First-principles data

calcium palladium oxide CaPdO<sub>3</sub> (P6<sub>3</sub>mc)
functional: GGA-PBEsol
remark: doubtful
average electron effective mass: 3.38 mₑ

TiCoNi<sub>2</sub> intermetallic (P4/mmm)
functional: GGA-PBEsol
lattice parameter a: 3.502 Å
c: 3.636 Å
density: 8.346 g cm⁻³
avg. NN distance r<sub>NN</sub>: 2.477 Å
minimum distance from Ti to its nearest neighbors: 2.477 Å
largest Ti–ligand distance in the first coordination shell: 2.524 Å

ordered VSe<sub>1.75</sub>S<sub>0.25</sub> (P3m1), spins ferromagnetic
functional: r2SCAN+D3(BJ)
net magnetic moment μ: 0.36 μB per atom

Hf<sub>4</sub>NiPd<sub>7</sub>Al<sub>4</sub> intermetallic (P-43m)
functional: MACE-MPA-0 (machine-learned potential)
polycrystalline shear modulus in the Voigt-Reuss-Hill approximation: 5.57 GPa
VRH-averaged elastic modulus E: 16.51 GPa
elastic stiffness constant C<sub>11</sub>: 148.3 GPa
elastic stiffness constant C<sub>12</sub>: 144.1 GPa
elastic stiffness constant C<sub>44</sub>: 10.44 GPa
Voigt-Reuss-Hill Poisson ratio ν<sub>VRH</sub>: 0.481

C6HCl2N3O6 (C2), at 1.5 GPa
functional: r2SCAN+D3(BJ)
remark: doubtful
average electron effective mass: 4.63 mₑ

ordered Cd<sub>0.25</sub>Hg<sub>0.25</sub>Zn<sub>0.5</sub>Te (Cm), +1% biaxial strain in the (001) plane
functional: HSE06@PBE
theoretical electronic band gap: 1.00 eV

FeNiAu<sub>2</sub> intermetallic (P4mm)
functional: PET-OMat-S (machine-learned potential)
lowest q = 0 optical phonon frequency ν<sub>opt</sub> (minus sign if imaginary): 57.03 cm-1

C<sub>7</sub>H<sub>4</sub>Cl<sub>2</sub>O (P2<sub>1</sub>), -3% biaxial strain in the (001) plane
functional: r2SCAN+D4
theoretical electronic band gap: 2.94 eV

yttrium scandium indium nitride YSc<sub>2</sub>InN<sub>4</sub> (P2/m)
functional: r²SCAN
ΔE<sub>f</sub>: -1.56 eV per atom

monoclinic Ga<sub>2</sub>S<sub>3</sub>, +2.25% shear strain between [001] and [010]
functional: GLLB-SC
reciprocal of the direction-averaged inverse hole effective mass: 0.909 mₑ

Pd<sub>9</sub>AuSn<sub>2</sub> intermetallic (P4/mmm)
functional: HSE
elastic stiffness constant C<sub>33</sub>: 204.1 GPa
elastic stiffness constant C<sub>44</sub>: 56.29 GPa
Voigt-Reuss-Hill Poisson ratio ν<sub>VRH</sub>: 0.378
speed of sound (longitudinal, polycrystalline): 4.261 km/s
transverse wave speed c<sub>T</sub> in a polycrystalline solid: 1.885 km/s
θ<sub>D</sub> from the mean sound velocity: 252.2 K

La<sub>4</sub>Tl<sub>3</sub> intermetallic (R-3)
functional: HSE
theoretical electronic band gap: 0.00 eV